compound  symmetry  case  functional  remark  work function [eV]  lab value
rhombohedral W4Mo(0001) surface  R-3m, No. 166  18.2 Å thick layer  DFT (r2SCAN)  -  4.17  -
Ta4Te5S3  -  ultrathin sheet  revPBE  doubtful  4.93  -
orthorhombic Nb2AsP(100) surface  Pmm2, No. 25  11.8 Å thick layer  hybrid DFT (HSE06)  -  4.81  -
titanium monosilicide (TiSi)  -  (010) surface slab, about 8 Å thick, with molybdenum in place of the outermost titanium  AM05  -  3.96  -
triclinic MgSi(010) surface  P-1, No. 2  17.3 Å thick layer  DFT (r2SCAN)  -  3.06  -
tetragonal MnAu4(110) surface  I4/m, No. 87  13.6 Å thick layer  DFT-PBEsol  -  4.99  -
tetragonal TaNbRu2(110) surface  P4/mmm, No. 123  8.6 Å thick layer  DFT-PBEsol  -  4.74  -
tetragonal Cr3MnGaAl(110) surface  P4mm, No. 99  8.2 Å thick layer  DFT-PBEsol  doubtful  4.86  -
hexagonal MnPdGe(10-10) surface  P-62m, No. 189  10.0 Å thick layer  DFT (LDA)  -  4.83  -
monoclinic Pt3Au2Cu(100) surface  C2/m, No. 12  12.7 Å thick layer  DFT-PBE  -  5.23  -
CaPd2As2  I4/mmm  (100) surface, 6.4 Å film  DFT (LDA)  doubtful  4.26  -
Fe3Co2Ni  P4/mmm  (110) surface, 8.0 Å film  vdW-DF  -  4.59  -
cubic palladium ditelluride (PdTe2)  Pa-3, No. 205  (111) slab, 11.4 Å thick layer  hybrid DFT (HSE06)  -  5.20  -
orthorhombic Rb2Pd3Se4(010) surface  Fddd, No. 70  11.1 Å thick layer  DFT-PBEsol  -  4.19  -
CsZrBr3  P63/mmc  (10-10) surface, 20.7 Å film  WC  -  2.47  -
rock-salt ZrN  Fm-3m  (110) surface, 6.4 Å film  AM05  -  2.31  ZrN (Fm-3m): work function = 3.9 eV